## ScSe$_2$ in C2/m, no. 12, p-type transport
r2SCAN + SOC results
remark: The undoped crystal's own electrons and holes change the coefficient by 10 μV/K or more up to 10¹⁸ per cm³ at 900 K, and the second set's often at heavier doping and lower temperature too. Those values hang on the gap, and on giving electrons and holes the same relaxation time. r2SCAN usually makes a gap too narrow. HSE06 gives these bands a gap of 1.90 eV
Seebeck coefficient (1e+18 cm⁻³ doping, 300 K): 610 μV K⁻¹
Seebeck coefficient (1e+19 cm⁻³ doping, 300 K): 412 μV K⁻¹
Seebeck coefficient (1e+20 cm⁻³ doping, 300 K): 220 μV K⁻¹
Seebeck coefficient (1e+21 cm⁻³ doping, 300 K): 84 μV K⁻¹